PBE run on hexagonal ZnLiC12 in P6/mmm finished: cell parameter a = 4.296 Å, lattice constant c = 11.79 Å, density ρ = 1.907 g/cm^3, ⟨dNN⟩ = 1.700 Å, shortest C–neighbor distance in the first coordination shell = 1.432 Å, largest C–ligand distance in the first coordination shell = 1.433 Å
PET-OMat-S (machine-learned potential) run on ScZnAlC2 in P-4m2, at 1.5 GPa finished: volume per atom = 13 Å3/atom
PBEsol run on hexagonal PdSe2 in P6_3/mmc finished: electronic density of states near the Fermi level (within about 0.2 eV) = 0.553 states/eV per atom
r2SCAN run on hexagonal W3Ta2CN4 in P-6m2, (11-20) biaxial strain, ε = -2% finished: cell parameter a = 2.886 Å, lattice constant c = 14.10 Å, density ρ = 15.76 g/cm^3, ⟨dNN⟩ = 2.156 Å, shortest Ta–neighbor distance in the first coordination shell = 2.186 Å, largest Ta–ligand distance in the first coordination shell = 2.278 Å